Calculated properties

[r²SCAN] Ba3Nb2O2(PO4)4 (P-1): density = 4.08 g/cm³, energy above competing phases = -5 meV/atom, cohesive energy = 6.02 eV/atom
[r²SCAN] intermetallic CaTh31 (Pm-3m): density = 11.62 g/cm³, energy above competing phases = 30 meV/atom, cohesive energy = 5.77 eV/atom, states at Fermi level = 1.22 per eV per atom
[r²SCAN+rVV10] Ag2HgGeTe2S2 (Pmn21): density = 6.21 g/cm³, energy above competing phases = 37 meV/atom, cohesive energy = 2.97 eV/atom
[r²SCAN] BaSr3O4 (barium strontium oxide) (Pm-3m): density = 5.26 g/cm³, energy above competing phases = 43 meV/atom, cohesive energy = 5.23 eV/atom
[r²SCAN] Hf15AgSi16 (hafnium silver silicide) (Cm): density = 9.89 g/cm³, energy above competing phases = 60 meV/atom, cohesive energy = 6.15 eV/atom, states at Fermi level = 0.25 per eV per atom
[r²SCAN+U+rVV10] Cs2V5O13 (cesium vanadium oxide) (I4mm): density = 3.55 g/cm³, energy above competing phases = 13 meV/atom; vs experiment: density 3.39 g/cm³ (tetragonal)
[r²SCAN] intermetallic Sr7Au3 (P63mc): density = 5.19 g/cm³, energy above competing phases = -1 meV/atom, cohesive energy = 2.82 eV/atom, states at Fermi level = 0.70 per eV per atom
[r²SCAN+rVV10] Cs3(CO3)Cl (Pnma): density = 3.90 g/cm³, energy above competing phases = 72 meV/atom, cohesive energy = 4.44 eV/atom
[r²SCAN] Ba (Im-3m), NM calculation: density = 3.50 g/cm³, cohesive energy = 2.03 eV/atom, states at Fermi level = 1.159 per eV per atom; vs experiment: Ba (Im-3m): density 3.62 g/cm³ (298 K), cohesive energy 1.82 eV per atom (heat of atomization)
[r²SCAN] Li2PdO2 (lithium palladium oxide) (Immm): density = 4.89 g/cm³, energy above competing phases = -37 meV/atom, cohesive energy = 4.08 eV/atom; vs experiment: density 4.85 g/cm³ (Li2CuO2 type, single crystal, X-ray density, single-crystal X-ray diffraction)
[r²SCAN] Ba7CdGa32O56 (C2): density = 4.92 g/cm³, energy above competing phases = 32 meV/atom, cohesive energy = 5.00 eV/atom
[r²SCAN+rVV10] 10H-SiC (P3m1): density = 3.23 g/cm³, energy above competing phases = -324 meV/atom, cohesive energy = 6.59 eV/atom; vs experiment: SiC (hexagonal, P63mc): density 3.2 g/cm³ (300 K); SiC (β (cubic), F-43m): cohesive energy 6.34 eV per atom
[r²SCAN] intermetallic Pd2Au5Zn (P4mm): density = 15.98 g/cm³, cohesive energy = 3.52 eV/atom, states at Fermi level = 0.28 per eV per atom
[r²SCAN+rVV10] Ga2Ge2O7 (P21/c): density = 5.05 g/cm³, energy above competing phases = 88 meV/atom, cohesive energy = 4.99 eV/atom
[r²SCAN] intermetallic La2MgGa6 (P-3m1): density = 6.28 g/cm³, energy above competing phases = 41 meV/atom, cohesive energy = 3.54 eV/atom, states at Fermi level = 0.30 per eV per atom
[r²SCAN] FeB-type YNi: density = 6.09 g/cm³, energy above competing phases = -28 meV/atom, cohesive energy = 4.76 eV/atom, states at Fermi level = 0.70 per eV per atom
[r²SCAN] BaLaO (barium lanthanum oxide) (P4/nmm): density = 4.14 g/cm³, cohesive energy = 4.96 eV/atom, states at Fermi level = 0.60 per eV per atom
[r²SCAN] AuAl31O48 (gold aluminum oxide) (R3): density = 4.33 g/cm³, energy above competing phases = 38 meV/atom, cohesive energy = 6.31 eV/atom
[r²SCAN+rVV10] K5AuP2 (potassium gold phosphide) (P63/mmc): density = 2.99 g/cm³, energy above competing phases = -20 meV/atom, cohesive energy = 2.43 eV/atom
[r²SCAN] intermetallic LiMgPd2Al2 (P-3m1): density = 5.64 g/cm³, energy above competing phases = -12 meV/atom, cohesive energy = 3.82 eV/atom, states at Fermi level = 0.24 per eV per atom
[r²SCAN] WNiB (Pnma): density = 13.72 g/cm³, energy above competing phases = 14 meV/atom, cohesive energy = 6.64 eV/atom, states at Fermi level = 0.55 per eV per atom
[r²SCAN] ZnV2O6 (zinc vanadium oxide) (Pbcn): density = 4.84 g/cm³, energy above competing phases = 11 meV/atom, cohesive energy = 5.42 eV/atom; vs experiment: ZnV2O6 (C2): density 4.38 g/cm³ (single crystal, X-ray density)
[r²SCAN+rVV10] Cu16Mg7Sn8ReTe32 (I-42m): density = 5.66 g/cm³, energy above competing phases = 71 meV/atom, cohesive energy = 3.33 eV/atom, states at Fermi level = 0.13 per eV per atom
[r²SCAN] chalcopyrite MgSnAs2 (I-42d): density = 4.40 g/cm³, energy above competing phases = -41 meV/atom, cohesive energy = 3.08 eV/atom
[r²SCAN+rVV10] BaSi(PO4)2 (C2/m): density = 4.00 g/cm³, energy above competing phases = -31 meV/atom, cohesive energy = 5.96 eV/atom
[r²SCAN] SbB3O6 (C2): density = 3.76 g/cm³, energy above competing phases = -23 meV/atom, cohesive energy = 6.06 eV/atom
[r²SCAN+rVV10] TiBr4 (titanium bromide) (P21/c): density = 3.59 g/cm³, energy above competing phases = -180 meV/atom, cohesive energy = 3.50 eV/atom; vs experiment: density 3.33 g/cm³ (monoclinic); TiBr4 (Pa-3): cohesive energy 3.13 eV per atom (heats of formation)
[r²SCAN] La5Si3O13 (P63/m): density = 5.47 g/cm³, energy above competing phases = 49 meV/atom, cohesive energy = 6.86 eV/atom
[r²SCAN+rVV10] InSbTe (Pnma): density = 6.03 g/cm³, energy above competing phases = -5 meV/atom, cohesive energy = 2.95 eV/atom
[r²SCAN+rVV10] AgGaTeS (Cc): density = 5.53 g/cm³, energy above competing phases = 27 meV/atom, cohesive energy = 3.38 eV/atom
[r²SCAN] Ba4Ta2O9 (P63/m): density = 6.59 g/cm³, energy above competing phases = -15 meV/atom, cohesive energy = 6.52 eV/atom
[r²SCAN] La2O (lanthanum oxide) (P4/mmm): density = 7.05 g/cm³, energy above competing phases = 40 meV/atom, cohesive energy = 5.57 eV/atom, states at Fermi level = 0.99 per eV per atom